{"formula": "wurtzite AlN alloyed with Sc at 50% of cation sites, with Sc filling contiguous (0001) planes in turn", "case": "mechanically free, Al24Sc24N48 cell, homogeneous polarity inversion along the layered hexagonal pathway", "xc": "DFT (PBEsol)", "spontaneous polarization (half the charge switched along c) [μC/cm²]": 110.1}
{"formula": "Gd-substituted wurtzite Al0.75Sc0.25N (12.5% cation-site substitution)", "case": "zero external stress, single Al30Sc12Gd6N48 SQS cell, concerted ferroelectric switching via layered hexagonal geometry", "xc": "r2SCAN meta-GGA", "spontaneous polarization (half the charge switched along c) [μC/cm²]": 105.5}
{"formula": "polar orthorhombic (Pca21) Hf0.5Zr0.5O2", "case": "(001) film at +3% biaxial strain, one quasi-random Hf16Zr16O64 cell, uniform polarization reversal through the tetragonal structure", "xc": "r2SCAN+rVV10", "remark": "not checked against measurements; the tetragonal structure is no minimum here, so the path may pass by others", "spontaneous polarization (half the charge switched along c) [μC/cm²]": 40.9}
{"formula": "magnesium-doped wurtzite ZnO, 50% of cation sites, column-ordered along the c direction", "case": "mechanically free, Zn24Mg24O48 cell, homogeneous polarity inversion along the layered hexagonal pathway", "xc": "DFT-LDA", "spontaneous polarization (half the charge switched along c) [μC/cm²]": 82.8}
{"formula": "wurtzite GaN with Mg on 4.17% of the cation sites and O on 4.17% of the anion sites", "case": "stress-free, one quasi-random Ga46Mg2N46O2 cell, uniform polarization reversal through the layered hexagonal structure", "xc": "DFT (PBEsol)", "spontaneous polarization (half the charge switched along c) [μC/cm²]": 130.5}
{"formula": "polar orthorhombic (Pca21) HfO2", "case": "(101) thin film, +2% biaxial misfit strain, collective polarization reversal with the roles of the polar and spacer layers interchanged", "xc": "DFT-LDA", "remark": "not checked against measurements", "spontaneous polarization (half the charge switched along c) [μC/cm²]": 51.9}
{"formula": "wurtzite GaN with Sc on 25% of the cation sites", "case": "(0001) film at -3% biaxial strain, one quasi-random Ga36Sc12N48 cell, uniform polarization reversal through the layered hexagonal structure", "xc": "DFT-LDA", "spontaneous polarization (half the charge switched along c) [μC/cm²]": 138.4}
{"formula": "wurtzite GaN with Y on 16.7% of the cation sites", "case": "(0001) film at -2% biaxial strain, one quasi-random Ga40Y8N48 cell, uniform polarization reversal through the layered hexagonal structure", "xc": "DFT-LDA", "spontaneous polarization (half the charge switched along c) [μC/cm²]": 132.7}
{"formula": "Sc-substituted wurtzite AlN (8.33% cation-site substitution)", "case": "(0001) thin film, in-plane biaxial strain -2%, one Al44Sc4N48 quasirandom supercell, homogeneous ferroelectric switching along the path through the planar h-BN-like configuration", "xc": "DFT-LDA", "spontaneous polarization (half the charge switched along c) [μC/cm²]": 141.1}
{"formula": "B-substituted wurtzite GaN (8.33% cation-site substitution)", "case": "(0001) thin film, in-plane biaxial strain -3%, one Ga44B4N48 quasirandom supercell, homogeneous ferroelectric switching along the path through the planar h-BN-like configuration", "xc": "DFT (PBEsol)", "spontaneous polarization (half the charge switched along c) [μC/cm²]": 150.6}
{"formula": "polar orthorhombic (Pca21) ZrO2", "case": "(001)-oriented film under +3% epitaxial (biaxial) strain, coherent polarization switching through the tetragonal phase", "xc": "DFT (PBEsol)", "remark": "not checked against measurements; the tetragonal structure is no minimum here, so the path may pass by others", "spontaneous polarization (half the charge switched along c) [μC/cm²]": 41.4}
{"formula": "wurtzite AlN with B on 8.33% of the cation sites", "case": "(0001) film at -2% biaxial strain, one quasi-random Al44B4N48 cell, uniform polarization reversal through the layered hexagonal structure", "xc": "r2SCAN meta-GGA", "spontaneous polarization (half the charge switched along c) [μC/cm²]": 147.9}
{"formula": "Ga-substituted wurtzite Al0.67Sc0.33N (16.7% cation-site substitution)", "case": "(0001) thin film, in-plane biaxial strain -1%, one Al24Sc16Ga8N48 quasirandom supercell, homogeneous ferroelectric switching along the path through the planar h-BN-like configuration", "xc": "r2SCAN meta-GGA", "spontaneous polarization (half the charge switched along c) [μC/cm²]": 119.2}
{"formula": "B-substituted wurtzite Al0.67Sc0.33N (2.08% cation-site substitution)", "case": "zero external stress, single Al31Sc16BN48 SQS cell, concerted ferroelectric switching via layered hexagonal geometry", "xc": "r2SCAN+rVV10", "spontaneous polarization (half the charge switched along c) [μC/cm²]": 109.6, "mean travel of the anions relative to the cations [Å]": 1.033, "effective charge of an anion over its travel [e]": -3.02}
{"formula": "Sc-substituted wurtzite AlN (33.3% cation-site substitution)", "case": "(0001) thin film, in-plane biaxial strain -3%, one Al32Sc16N48 quasirandom supercell, homogeneous ferroelectric switching along the path through the planar h-BN-like configuration", "xc": "r2SCAN meta-GGA", "spontaneous polarization (half the charge switched along c) [μC/cm²]": 129.3}
{"formula": "wurtzite GaN with B on 4.17% of the cation sites", "case": "(0001) film at -3% biaxial strain, one quasi-random Ga46B2N48 cell, uniform polarization reversal through the layered hexagonal structure", "xc": "r2SCAN meta-GGA", "spontaneous polarization (half the charge switched along c) [μC/cm²]": 148.5}
{"formula": "wurtzite Al0.83Sc0.17N with Ga on 50% of the cation sites", "case": "stress-free, one quasi-random Ga24Al16Sc8N48 cell, uniform polarization reversal through the layered hexagonal structure", "xc": "DFT (PBEsol)", "spontaneous polarization (half the charge switched along c) [μC/cm²]": 126.0}
{"formula": "Gd-substituted wurtzite GaN (16.7% cation-site substitution)", "case": "(0001) thin film, in-plane biaxial strain -3%, one Ga40Gd8N48 quasirandom supercell, homogeneous ferroelectric switching along the path through the planar h-BN-like configuration", "xc": "r2SCAN meta-GGA", "spontaneous polarization (half the charge switched along c) [μC/cm²]": 133.7}
{"formula": "B-substituted wurtzite AlN (16.7% cation-site substitution)", "case": "zero external stress, single Al40B8N48 SQS cell, concerted ferroelectric switching via layered hexagonal geometry", "xc": "DFT-LDA", "spontaneous polarization (half the charge switched along c) [μC/cm²]": 144.5}
{"formula": "Gd-substituted wurtzite GaN (8.33% cation-site substitution)", "case": "(0001) thin film, in-plane biaxial strain +3%, one Ga44Gd4N48 quasirandom supercell, homogeneous ferroelectric switching along the path through the planar h-BN-like configuration", "xc": "r2SCAN+rVV10", "spontaneous polarization (half the charge switched along c) [μC/cm²]": 115.5, "mean travel of the anions relative to the cations [Å]": 1.149, "effective charge of an anion over its travel [e]": -3.09}
{"formula": "wurtzite Al0.75Sc0.25N with Ga on 8.33% of the cation sites", "case": "(0001) film at -3% biaxial strain, one quasi-random Al32Sc12Ga4N48 cell, uniform polarization reversal through the layered hexagonal structure", "xc": "r2SCAN+rVV10", "spontaneous polarization (half the charge switched along c) [μC/cm²]": 135.0, "mean travel of the anions relative to the cations [Å]": 1.272, "effective charge of an anion over its travel [e]": -2.90}
{"formula": "polar orthorhombic (Pca21) Hf0.75Zr0.25O2", "case": "stress-free, one quasi-random Hf24Zr8O64 cell, uniform polarization reversal with the polar and spacer layers swapping roles", "xc": "r2SCAN meta-GGA", "remark": "not checked against measurements", "spontaneous polarization (half the charge switched along c) [μC/cm²]": 52.1}
{"formula": "wurtzite AlN with Ga on 50% of the cation sites", "case": "stress-free, one quasi-random Al24Ga24N48 cell, uniform polarization reversal through the layered hexagonal structure", "xc": "r2SCAN meta-GGA", "spontaneous polarization (half the charge switched along c) [μC/cm²]": 135.0}
{"formula": "wurtzite AlN with Sc on 16.7% of the cation sites, with the dopants filling whole columns along c", "case": "stress-free, Al40Sc8N48 cell, uniform polarization reversal through the layered hexagonal structure", "xc": "r2SCAN meta-GGA", "spontaneous polarization (half the charge switched along c) [μC/cm²]": 122.4}